formula & space group & system & functional & remark & result \\
\hline
RuAl & Pm-3m & unsupported 1.81-nm-thick nanosheet with (111) faces, made, 21 atomic layers thick, Al-terminated top and bottom, current in the [1-21] direction at 300 K & RPBE on rescaled r2SCAN geometries & not checked against measurements & ballistic conductance per width (Fermi level shifted by -0.2 eV) 20.6 G₀/nm; ballistic conductance per width (Fermi level shifted by -0.1 eV) 20.5 G₀/nm; ballistic conductance per width (Fermi level shifted by +0.1 eV) 17.4 G₀/nm; ballistic conductance per width (Fermi level shifted by +0.2 eV) 15.3 G₀/nm \\
RhAl & Pm-3m & unsupported 0.63-nm-thick nanosheet with (110) faces, made, 3-atomic-layer slab, ordered O adsorption on the top side at a coverage of 8 × 10¹⁴ atoms/cm², conduction along [001] at 300 K & r2SCAN & not checked against measurements & ballistic conductance per width 5.48 G₀/nm; ballistic conductance per cross-sectional area 0.673 ×10¹⁵ S/m²; ratio to the bulk's ballistic conductance per area 1.43; ratio to the bulk's conductivity (at the same constant relaxation time) 0.957; ratio to the clean film's ballistic conductance (along the same crystal direction) 0.811 \\
NiAl & Pm-3m & free-standing 1.07 nm thick (111) film, 13 atomic layers, both faces Al-terminated, with 7.1 F atoms/nm² adsorbed in an ordered layer on the top face, 300 K, current along [1-21] & r2SCAN & not checked against measurements & ballistic conductance per width (Fermi level shifted by -0.2 eV) 10.8 G₀/nm; ballistic conductance per width (Fermi level shifted by -0.1 eV) 8.93 G₀/nm; ballistic conductance per width (Fermi level shifted by +0.1 eV) 10.2 G₀/nm; ballistic conductance per width (Fermi level shifted by +0.2 eV) 9.53 G₀/nm \\
Al3Sc & Pm-3m & unsupported 3.07-nm-thick nanosheet with (111) faces, made, 13-atomic-layer slab, ordered H adsorption on the top side at a coverage of 3.5 × 10¹⁴ atoms/cm², conduction along [10-1] at 300 K & PBEsol on rescaled r2SCAN geometries & not checked against measurements & ballistic conductance per width 14.8 G₀/nm; ballistic conductance per cross-sectional area 0.376 ×10¹⁵ S/m²; ratio to the bulk's ballistic conductance per area 0.652; ratio to the bulk's conductivity (at the same constant relaxation time) 0.456; ratio to the clean film's ballistic conductance (along the same crystal direction) 0.985 \\
Ir & Fm-3m & unsupported 0.19-nm-thick nanosheet with (100) faces, made, 1 ML, T = 300 K, I ∥ [011] & r2SCAN & not checked against measurements; the relaxation wasn't fully converged; magnetic here, unlike the bulk, perhaps spuriously; functionals differ widely on its moments & ballistic conductance per width (Fermi level shifted by -0.2 eV) 6.71 G₀/nm; ballistic conductance per width (Fermi level shifted by -0.1 eV) 6.65 G₀/nm; ballistic conductance per width (Fermi level shifted by +0.1 eV) 6.47 G₀/nm; ballistic conductance per width (Fermi level shifted by +0.2 eV) 6.36 G₀/nm \\
Al & Fm-3m & free-standing 1.13 nm thick (110) film, 8 atomic layers, 300 K, current along [001] & RPBE on rescaled r2SCAN geometries & not checked against measurements & ballistic conductance per width 18.8 G₀/nm; ballistic conductance per cross-sectional area 1.27 ×10¹⁵ S/m²; ratio to the bulk's ballistic conductance per area 0.829; ratio to the bulk's conductivity (at the same constant relaxation time) 0.711 \\
WSi2 & I4/mmm & unsupported 0.68-nm-thick nanosheet with (110) faces, made, 3-atomic-layer slab, ordered F adsorption on the top side at a coverage of 5.6 × 10¹⁴ atoms/cm², conduction along [1-1-1] at 300 K & RPBE on rescaled r2SCAN geometries & not checked against measurements & ballistic conductance per width 4.68 G₀/nm; ballistic conductance per cross-sectional area 0.527 ×10¹⁵ S/m²; ratio to the bulk's ballistic conductance per area 3.31; ratio to the bulk's conductivity (at the same constant relaxation time) 1.48; share of the ballistic conductance in the majority spin channel 51 %; ratio to the clean film's ballistic conductance (along the same crystal direction) 0.641 \\
Ag & Fm-3m & free-standing 1.85 nm thick (100) film, 9 atomic layers, 300 K, current along [011] & RPBE on rescaled r2SCAN geometries & not checked against measurements & ballistic conductance per width 20.2 G₀/nm; ballistic conductance per cross-sectional area 0.827 ×10¹⁵ S/m²; ratio to the bulk's ballistic conductance per area 0.954; ratio to the bulk's conductivity (at the same constant relaxation time) 0.881 \\
WC & P-6m2 & unsupported 0.76-nm-thick nanosheet with (10-10) faces, made, asymmetric slab of 6 atomic layers, C-terminated top surface, T = 300 K, transport along [1-210] & PBEsol on rescaled r2SCAN geometries & not checked against measurements; a lower magnetic state may have been missed; functionals differ widely on its moments & ballistic conductance per width 11.6 G₀/nm; ballistic conductance per cross-sectional area 1.19 ×10¹⁵ S/m²; ratio to the bulk's ballistic conductance per area 3.91; ratio to the bulk's conductivity (at the same constant relaxation time) 3.40 \\
CoSi2 & Fm-3m & unsupported 1.84-nm-thick nanosheet with (111) faces, made, 18-atomic-layer slab, both surfaces Si-terminated, unrelaxed spacing of 0.77 Å to the subsurface Co layer, ordered O adlayer (8.2 atoms/nm²) on the top surface, T = 300 K, transport along [10-1] & r2SCAN & not checked against measurements & ballistic conductance per width 17.2 G₀/nm; ballistic conductance per cross-sectional area 0.724 ×10¹⁵ S/m²; ratio to the bulk's ballistic conductance per area 0.906; ratio to the bulk's conductivity (at the same constant relaxation time) 0.651; ratio to the clean film's ballistic conductance (along the same crystal direction) 0.885 \\
CoAl & Pm-3m & free-standing 1.27 nm thick (100) film, 9 atomic layers, both faces Al-terminated, 300 K, current along [010] & PBEsol & not checked against measurements & ballistic conductance per width (Fermi level shifted by -0.2 eV) 9.74 G₀/nm; ballistic conductance per width (Fermi level shifted by -0.1 eV) 9.55 G₀/nm; ballistic conductance per width (Fermi level shifted by +0.1 eV) 12.3 G₀/nm; ballistic conductance per width (Fermi level shifted by +0.2 eV) 14.8 G₀/nm \\
Co & P63/mmc & unsupported 2.97-nm-thick nanosheet with (0001) faces, made, 15 monolayers, 300 K, transport along [11-20] & r2SCAN on rescaled PBEsol geometries & not checked against measurements & ballistic conductance per width 39.9 G₀/nm; ballistic conductance per cross-sectional area 1.03 ×10¹⁵ S/m²; ratio to the bulk's ballistic conductance per area 0.973; ratio to the bulk's conductivity (at the same constant relaxation time) 1.03; share of the ballistic conductance in the majority spin channel 54 % \\
NiSi2 & Fm-3m & unsupported 1.24-nm-thick nanosheet with (111) faces, made, 12-atomic-layer slab, both surfaces Si-terminated, unrelaxed spacing of 0.78 Å to the subsurface Ni layer, ordered Cl adlayer (8 atoms/nm²) on the top surface, T = 300 K, transport along [1-21] & PBEsol on rescaled r2SCAN geometries & not checked against measurements & ballistic conductance per width 7.23 G₀/nm; ballistic conductance per cross-sectional area 0.450 ×10¹⁵ S/m²; ratio to the bulk's ballistic conductance per area 0.740; ratio to the bulk's conductivity (at the same constant relaxation time) 0.670; ratio to the clean film's ballistic conductance (along the same crystal direction) 0.844 \\
MoP & P-6m2 & unsupported 1.12-nm-thick nanosheet with (10-10) faces, made, asymmetric slab of 8 atomic layers, ordered F adlayer of 9.7 atoms/nm² on the P-terminated top surface, T = 300 K, transport along [1-210] & PBEsol on rescaled r2SCAN geometries & not checked against measurements & ballistic conductance per width 7.94 G₀/nm; ballistic conductance per cross-sectional area 0.552 ×10¹⁵ S/m²; ratio to the bulk's ballistic conductance per area 0.880; ratio to the bulk's conductivity (at the same constant relaxation time) 0.617; ratio to the clean film's ballistic conductance (along the same crystal direction) 0.977 \\
CuAl2 & I4/mcm & free-standing 3.11 nm thick (110) film, 29 atomic layers, both faces Al-terminated and cut 1.35 Å above the next Al layer, 300 K, current along [1-1-1] & RPBE on rescaled r2SCAN geometries & not checked against measurements & ballistic conductance per width 32.8 G₀/nm; ballistic conductance per cross-sectional area 0.802 ×10¹⁵ S/m²; ratio to the bulk's ballistic conductance per area 0.826; ratio to the bulk's conductivity (at the same constant relaxation time) 0.661 \\
CoSi & P213 & unsupported 0.66-nm-thick nanosheet with (100) faces, made, thickness: 12 atomic layers, termination on both faces: Co/Si cut 1.32 Å above the next Co/Si layer, temperature: 300 K, current direction: less conductive in-plane <100> & r2SCAN & not checked against measurements; magnetic here, unlike the bulk, perhaps spuriously; functionals differ widely on its moments & ballistic conductance per width 2.48 G₀/nm; ballistic conductance per cross-sectional area 0.292 ×10¹⁵ S/m²; ratio to the bulk's ballistic conductance per area 4.45; ratio to the bulk's conductivity (at the same constant relaxation time) 6.49; share of the ballistic conductance in the majority spin channel 50 % \\
NiSi & Pnma & unsupported 0.84-nm-thick nanosheet with (001) faces, made, 12 atomic planes, Si termination top and bottom, bulk-truncated d_12(Si–Ni) = 0.59 Å, 300 K, I ∥ [010] & RPBE on rescaled r2SCAN geometries & not checked against measurements; a slightly lower magnetic state may exist & ballistic conductance per width (Fermi level shifted by -0.2 eV) 6.63 G₀/nm; ballistic conductance per width (Fermi level shifted by -0.1 eV) 6.83 G₀/nm; ballistic conductance per width (Fermi level shifted by +0.1 eV) 7.28 G₀/nm; ballistic conductance per width (Fermi level shifted by +0.2 eV) 6.87 G₀/nm \\
Nb & Im-3m & free-standing 3.05 nm thick (110) film, 13 atomic layers, 300 K, current along [1-1-1] & PBEsol + non-self-consistent spin-orbit coupling on rescaled r2SCAN geometries & not checked against measurements & ballistic conductance per width 57.9 G₀/nm; ballistic conductance per cross-sectional area 1.49 ×10¹⁵ S/m²; ratio to the bulk's ballistic conductance per area 0.775; ratio to the bulk's conductivity (at the same constant relaxation time) 0.649 \\
PtAl & P213 & unsupported 0.73-nm-thick nanosheet with (100) faces, made, thickness: 6 atomic layers, termination on both faces: Al/Pt cut 0.92 Å above the next Al/Pt layer, temperature: 300 K, current direction: less conductive in-plane <100> & PBEsol on rescaled r2SCAN geometries & not checked against measurements & ballistic conductance per width 4.52 G₀/nm; ballistic conductance per cross-sectional area 0.479 ×10¹⁵ S/m²; ratio to the bulk's ballistic conductance per area 2.30; ratio to the bulk's conductivity (at the same constant relaxation time) 1.96 \\
IrAl & Pm-3m & free-standing 0.75 nm thick (100) film, 5 atomic layers, both faces Al-terminated, 300 K, current along [010] & r2SCAN & not checked against measurements; magnetic here, unlike the bulk, perhaps spuriously & ballistic conductance per width (Fermi level shifted by -0.2 eV) 4.73 G₀/nm; ballistic conductance per width (Fermi level shifted by -0.1 eV) 4.38 G₀/nm; ballistic conductance per width (Fermi level shifted by +0.1 eV) 4.34 G₀/nm; ballistic conductance per width (Fermi level shifted by +0.2 eV) 4.84 G₀/nm \\
TiSi & Pnma & free-standing 0.54 nm thick (010) film, 3 atomic layers, 300 K, current along [001] & RPBE on rescaled r2SCAN geometries & not checked against measurements & ballistic conductance per width (Fermi level shifted by -0.2 eV) 3.20 G₀/nm; ballistic conductance per width (Fermi level shifted by -0.1 eV) 2.51 G₀/nm; ballistic conductance per width (Fermi level shifted by +0.1 eV) 2.49 G₀/nm; ballistic conductance per width (Fermi level shifted by +0.2 eV) 1.59 G₀/nm \\
Cu & Fm-3m & unsupported 3.1-nm-thick nanosheet with (111) faces, made, 15 monolayers, 300 K, transport along [10-1] & r2SCAN & not checked against measurements & ballistic conductance per width (Fermi level shifted by -0.2 eV) 45.8 G₀/nm; ballistic conductance per width (Fermi level shifted by -0.1 eV) 46.1 G₀/nm; ballistic conductance per width (Fermi level shifted by +0.1 eV) 46.8 G₀/nm; ballistic conductance per width (Fermi level shifted by +0.2 eV) 46.9 G₀/nm \\
Mo & Im-3m & free-standing 0.73 nm thick (111) film, 8 atomic layers, 300 K, current along [1-21] & RPBE on rescaled r2SCAN geometries & not checked against measurements & ballistic conductance per width (Fermi level shifted by -0.2 eV) 7.31 G₀/nm; ballistic conductance per width (Fermi level shifted by -0.1 eV) 7.14 G₀/nm; ballistic conductance per width (Fermi level shifted by +0.1 eV) 4.97 G₀/nm; ballistic conductance per width (Fermi level shifted by +0.2 eV) 5.18 G₀/nm \\
Rh & Fm-3m & unsupported 0.76-nm-thick nanosheet with (100) faces, made, 4-atomic-layer slab, ordered H adsorption on the top side at a coverage of 6.9 × 10¹⁴ atoms/cm², conduction along [011] at 300 K & PBEsol on rescaled r2SCAN geometries & not checked against measurements; functionals differ widely on its moments & ballistic conductance per width 18.3 G₀/nm; ballistic conductance per cross-sectional area 1.88 ×10¹⁵ S/m²; ratio to the bulk's ballistic conductance per area 0.808; ratio to the bulk's conductivity (at the same constant relaxation time) 0.485; ratio to the clean film's ballistic conductance (along the same crystal direction) 0.771 \\